Formula  Space group  Method  Remark  Formation enthalpy [eV per atom]
In2Sc4N3Sb3  P3m1  r2SCAN+SOC  doubtful: it includes the strain energy of another functional's geometry  -0.7
Hg2Ga2Se3Te  P3m1  PBE+D3(BJ)  -  -0.2
B4C2Sn  R3m  PET-OMAD-S (machine-learned potential)  doubtful: it includes the strain energy of another functional's geometry  0.7
SnSi2GeO8  P2  GGA-PBEsol  -  -2.2
Ba2ZrHfO6  P4/mmm  MS2  doubtful: it includes the strain energy of another functional's geometry  -3.5
TiTaW2Mo4  R-3m  GGA-PBE  doubtful: it includes the strain energy of another functional's geometry  -0.1
Mn2FePt3  Pmmm  GGA-PBEsol  not the ground state; doubtful  -0.2
AlSc2N3  P-3m1  MACE-MPA-0 (machine-learned potential)  -  -1.7
LiCoPtO4  Imma  PBE+U  -  -1.5
TaWMoP3  Amm2  r²SCAN  -  -0.7
Cs2Ge2Cl3Br3  P-4m2  PET-OMAD-S (machine-learned potential)  -  -1.3
Al2B2N3Sb  P-6m2  r2SCAN+rVV10  -  2.1
ordered Hg0.5Zn0.5O  P3m1  vdW-DF-cx  -  -1.1
HfGeSi2O8  P2/m  GGA-PBEsol  -  -2.6
BeNiO2  P3m1  GGA-PBE  -  -1.6
SnPbSeTe  Pm  PET-MAD-S 1.6 (machine-learned potential)  -  -0.5
BaSrSbCl  P4/mmm  GGA-PBEsol  -  -1.6
PbHg3S4  R3m  MACE-MPA-0 (machine-learned potential)  -  -0.2
Mg2HgZn3Te6  P3m1  PET-MAD-S 1.6 (machine-learned potential)  -  -0.7
TaWCr2P4  Amm2  revTPSS  doubtful: it includes the strain energy of another functional's geometry  -0.6
cubic BaPbO3  Pm-3m  MACE-MPA-0 (machine-learned potential)  -  -1.8
GeTiO3  R-3  MACE-MPA-0 (machine-learned potential)  -  -2.4
Sr2ScNbO6  P4/mmm  GGA-PBEsol  -  -3.2
CdMgSe2  P3m1  GGA-PBE  -  -0.9